According to MACE-MPA-0+D3(BJ) (machine-learned potential), a neutral Se-on-S antisite in Mo4SSe4Te3 (space group P3m1) (48-atom cell, from the pure elements) has a formation energy of 0.25 eV.